PBEsol predicts that orthorhombic ordered CaMgAu2Al0.5Ga0.5 in C222, orthorhombic (-4.5% isotropic strain within the (010) plane) has an elastic strain energy of 24.86 meV atom⁻¹ and an average in-plane stress (σ_xx + σ_yy)/2 (tensile > 0) of -4.439 GPa.
rVV10 predicts that trigonal ordered GaTe0.125Se0.875 in P3m1, trigonal (uniaxial strain ε = +1.5% along [11-20]) has an elastic strain energy of 1.318 meV atom⁻¹ and an axial stress under uniaxial loading (tensile positive) of 1.031 GPa.